Simulation summary

AgPd₂W (space group #123)
functional: DFT (PBEsol)
Debye temperature Θ_D from the average sound velocity: 327.2 K

BaP₂Ta₂ (space group #139)
functional: PET-OMat-S (machine-learned potential)
Voigt–Reuss–Hill shear modulus: 27.96 GPa
polycrystalline Young's modulus (Hill): 75.07 GPa
elastic constant C11: 116.9 GPa
elastic constant C12: 107.1 GPa
elastic constant C13: 51.97 GPa
elastic constant C33: 91.54 GPa

MgTeSe4 (space group P2/c)
functional: DFT (r2SCAN)
density ρ: 4.744 g/cm³
⟨d_NN⟩: 2.497 angstrom
lattice parameter a: 5.824 angstrom
cell parameter along the b axis: 7.790 angstrom
lattice parameter c: 7.258 angstrom
angle β between the conventional lattice vectors a and c: 96.02 deg

CaNiC (space group P42/mmc)
functional: DFT (r2SCAN)
remark: without LO-TO splitting
top zone-centre optical mode: 851 cm-1

Cd₄S₆SeZn₃ (space group #160)
functional: hybrid DFT (HSE06)
calculated direct band gap: 1.717 eV

Mn₄TaZr (space group #216)
functional: DFT (r2SCAN)
remark: doubtful
bulk elastic modulus: 180 GPa

FeOCl-type zirconium nitride chloride
functional: PET-OMAD-S+D3(BJ) (machine-learned potential)
directionally averaged lattice thermal conductivity κ_L at 300 K: 10.65 W m⁻¹ K⁻¹
κ_l,avg (300 K, no isotope scattering): 10.93 W m⁻¹ K⁻¹

NiAs-type IrSb, +1.2% uniaxial strain along [1-100]
functional: DFT (PBEsol)
remark: without LO-TO splitting
top zone-centre optical mode: 182 cm-1

HfPt (space group P4/nmm)
functional: HISS
density of states within about 0.2 eV of the Fermi energy: 0.571 states/eV per atom
mean magnitude of the group velocity on the Fermi surface: 4.950 10⁵ m/s

LiRhTe₂ (space group #164)
functional: optB86b-vdW
calculated E_gap: 0.00 eV

CdNaSb (space group #129)
functional: PET-OMat-S (machine-learned potential)
bulk elastic modulus: 25 GPa

CrGa2S4 (space group P-3m1), +1.5% biaxial strain in the (0001) plane
functional: r²SCAN+rVV10
remark: without LO-TO splitting
top zone-centre optical mode: 379 cm-1

F₆PbRb₂Zn (space group #225)
functional: mTASK
electron effective mass m*: 0.74 m₀

Cu2Ag (space group Fd-3m)
functional: DFT (r2SCAN)
volume per atom: 13.5 Å3/atom

CdCuGaS₃ (space group #8)
functional: DFT (r2SCAN)
volume per atom: 20.7 Å3/atom

MgSbO3 (space group R-3)
functional: DFT-LDA
electron effective mass m*: 0.75 m₀

CdGeBr6 (space group R-3)
functional: hybrid DFT (HSE06)
calculated direct band gap: 1.614 eV

MnFeAl2 (space group P4/mmm), -1% biaxial strain in the (100) plane
functional: DFT (PBEsol)
density of states within about 0.2 eV of the Fermi energy: 0.809 states/eV per atom
mean magnitude of the group velocity on the Fermi surface: 2.631 10⁵ m/s
spin polarization near the Fermi level: -58.93 %
max. atomic spin moment m_s: 2.150 Bohr magnetons
strain energy E_s: 2.161 meV atom⁻¹
mean biaxial stress (tension positive): -2.954 GPa

AlGaMn₄ (space group #65), -2.4% biaxial strain in the (001) plane
functional: PET-OMat-S (machine-learned potential)
lowest optical-branch frequency at the BZ center (negative for an imaginary mode): 209.5 cm-1

NbAuPd (space group Cmme)
functional: hybrid DFT (HSE06)
formation enthalpy: -0.16 eV atom⁻¹

Cu₃GeSr₂ (space group #166)
functional: SevenNet-l3i5 (machine-learned potential)
bulk elastic modulus: 49 GPa

Pb₂SeSnTe₂ (space group #44)
functional: DFT-LDA
formation enthalpy: -0.36 eV atom⁻¹

Al₂As₂GaSb (space group #119)
functional: DFT-LDA
calculated E_gap: 0.98 eV

Cr₇Ge (space group #200), -1% biaxial strain in the (001) plane
functional: PET-OMat-S (machine-learned potential)
strain energy E_s: 3.335 meV atom⁻¹
mean biaxial stress (tension positive): -4.563 GPa